| crystal | system | theory | shortest interfacial N-Ga bond, adsorbate N to substrate Ga [Å] | largest Δr(W–N) upon adsorption [Å] | largest Δr(C–N) upon adsorption [Å] |
|---|---|---|---|---|---|
| W(NtBu)2(NMe2)2 adsorbed on bare GaAs(110) | non-dissociative adsorption, θ = 0.55 nm⁻² | r²SCAN+rVV10 | 2.11 | 0.154 | 0.034 |